DFT results

When an isolated sheet of beta-InSe (3 ML) is calculated with PBE+D3(BJ), the hole eff. mass (directional harmonic avg.) is 2.074 m_0.